First-principles data

Within r2SCAN meta-GGA, a Ga-on-Sn substitution complexed with an O vacancy in cassiterite (SnO₂) (charge state +1) (remark: such values missed their lab check, which had only other elements) is found to have an initial-state Sn 3d core-level binding energy shift relative to the pristine crystal, averaged over 2 atoms at 3.2 Å from the defect center (lower value of 2 inequivalent site types at that distance) of 0.27 eV, a mean Sn 3d BE shift vs. defect-free bulk in the initial-state approximation (2 atoms 3.2 Å from the defect centre, higher-valued of 2 groups at this distance) of 0.97 eV and an initial-state shift in Sn 3d core-electron binding energy (ΔCEBE) from its perfect-crystal value, for a single atom 5.9 Å from the defect center of 0.55 eV.